Formula; System; Theory; Remark; Result
Sn-doped Ru(0001)/bcc Ta(110) coincidence interface; interfacial solute density of one atom per 0.76 nm², 6:5 surface cells in coincidence at 19.5°, tantalum layer strained by 0.2% and -1.8%; RPBE; "not checked against measurements; an idealized interface, with no sites tried inside the Ta"; E_seg at the most favorable segregation site, relative to a substitutional site in bulk Ru (negative if bound) -0.36 eV
an extra Bi atom in porous organosilicate glass (SiCOH) with two methyl groups to three Si; charge +2, mean over cells' lowest sites; r²SCAN; "this method missed its lab check; the glass is a bond-switching model"; nearest-neighbor distance of Bi 2.35 Å
reaction Rh(CH2CHCHCH2)(Cp)* → Rh(cyclo[CCHCHCHCH])(CH2CHCHCH2)* + H* on Rh(111) precovered with 12.7 H per nm²; A = 1.57 nm²; harmonic transition-state theory on RPBE//rev-vdW-DF2; "an adsorbate's ring lies on the surface, and has nearly left its metal; an adsorbed state may be short-lived; the barrier may be too high, as the path starts above the reactants' lowest state; may be too fast, as any rise to the separated fragments isn't counted; the reactant is unbound in this method, so this means little"; "log10 of the forward rate coefficient in s⁻¹ at 200 °C 5.5; log10 of the forward rate coefficient in s⁻¹ at 300 °C 7.1; log10 of the forward rate coefficient in s⁻¹ at 400 °C 8.3"
free-standing (001) slab of polar orthorhombic (Pca21) HfO₂ with 6 cation layers; polar axis c, 1×2 cell, with 2 × (OH⁻ added on the positive face and H⁺ added on the negative face), doped with 1 N for O and 1 F for O per 52 Å² cell, dopants in the outermost cation layer at the polarization's positive face; r2SCAN+rVV10; "not checked against measurements; includes a lasting rearrangement of the host"; "mean doping-induced bond-vector change in cation layer 1 from the positive polar face 0.07 Å; mean doping-induced bond-vector change in cation layer 2 from the positive polar face 0.03 Å; mean doping-induced bond-vector change in cation layer 3 from the positive polar face 0.01 Å; mean doping-induced bond-vector change in cation layer 4 from the positive polar face 0.00 Å; mean doping-induced bond-vector change in cation layer 5 from the positive polar face 0.00 Å; mean doping-induced bond-vector change in cation layer 6 from the positive polar face 0.00 Å"